Simulation summary

| Formula | Space group | Method | Frequency of the lowest Γ-point optical mode (negative values denote imaginary frequencies) [1/cm] |
|---|---|---|---|
| Hf2VNb3N6 | P3m1 | MACE-MPA-0 (machine-learned potential) | 59.98 |